Calculated properties

Within r2SCAN+rVV10, Tl2VOF5 (Imm2) is found to have a calculated density of 5.07 g cm⁻³, a decomposition energy ΔEd (compound minus competing phases) of 61 meV atom⁻¹ and a cohesive energy of the solid of 4.36 eV per atom.
Ba₂LaO₆Ta (No. 87) was studied in r2SCAN, where its calculated density equals 7.09 g cm⁻³, its decomposition energy ΔEd (compound minus competing phases) equals -31 meV atom⁻¹ and its cohesive energy of the solid equals 6.66 eV per atom.
WO2Cl2 (Cc) was studied in r2SCAN+rVV10, where its calculated density equals 4.62 g cm⁻³ and its cohesive energy of the solid equals 5.16 eV per atom. Measurements on WO2Cl2 (phase not stated) find a density of 4.67 g/cm³.
Within r2SCAN+rVV10, AsBa₃I₃ (No. 161) is found to have a calculated density of 5.13 g cm⁻³, a decomposition energy ΔEd (compound minus competing phases) of 7 meV atom⁻¹ and a cohesive energy of the solid of 3.91 eV per atom.
Within r2SCAN, gamma-CuTi-type AgTi is found to have a calculated density of 7.55 g cm⁻³, a decomposition energy ΔEd (compound minus competing phases) of -22 meV atom⁻¹, a cohesive energy of the solid of 3.83 eV per atom and a density of states at the Fermi energy of 0.33 per eV per atom.
Within r2SCAN, strontium hydride iodide (No. 129) is found to have a calculated density of 4.36 g cm⁻³, a decomposition energy ΔEd (compound minus competing phases) of -41 meV atom⁻¹ and a cohesive energy of the solid of 3.16 eV per atom. In the lab, SrHI (P4/nmm) shows a density of 4.43 g/cm³ (PbClF type, 298 K).
L10 IrTi was studied in PBE, where its calculated density equals 13.20 g cm⁻³, its decomposition energy ΔEd (compound minus competing phases) equals -81 meV atom⁻¹, its cohesive energy of the solid equals 7.16 eV per atom and its density of states at the Fermi energy equals 1.06 per eV per atom.
Within PBE, Pd4Ge (I4/m) is found to have a calculated density of 10.83 g cm⁻³, a decomposition energy ΔEd (compound minus competing phases) of 35 meV atom⁻¹, a cohesive energy of the solid of 4.05 eV per atom and a density of states at the Fermi energy of 0.42 per eV per atom.
IK₃MnO₃ (No. 176) was studied in r2SCAN+rVV10, where its calculated density equals 3.14 g cm⁻³, its decomposition energy ΔEd (compound minus competing phases) equals -12 meV atom⁻¹ and its cohesive energy of the solid equals 3.95 eV per atom.
orthorhombic lithium superoxide was studied in r2SCAN+rVV10, where its calculated density equals 2.46 g cm⁻³, its decomposition energy ΔEd (compound minus competing phases) equals 30 meV atom⁻¹ and its cohesive energy of the solid equals 3.48 eV per atom.
CsCu₃Se₃ (No. 223) was studied in PBEsol, where its calculated density equals 6.04 g cm⁻³ and its density of states at the Fermi energy equals 0.66 per eV per atom.
scandium orthoniobate (No. 88) was studied in r2SCAN, where its calculated density equals 5.11 g cm⁻³, its decomposition energy ΔEd (compound minus competing phases) equals 30 meV atom⁻¹ and its cohesive energy of the solid equals 6.97 eV per atom.